HfSn$_{2}$F$_{8}$ (C2/m) by HSE06 => calculated band-gap energy 5.1 eV
TiPtSi (Pnma) by r2SCAN => average volume per atom 15 Å³/atom
Mn$_{2}$Al$_{5}$ (P6$_{3}$/mmc) by r2SCAN => density ρ 3.97 g/cm³, energy relative to competing phases 12 meV/atom, cohesive energy 3.72 eV atom⁻¹, DOS at E$_{F}$ 0.28 per eV per atom
AlTa3O9 (C2/c) by r2SCAN => modulus of rigidity 31 GPa, modulus of elasticity in tension 77 GPa